We ran GFN1-xTB (tight binding) on Sn4CGe3 (space group P-4m2) and found that its volume is 23.7 Å^3/atom.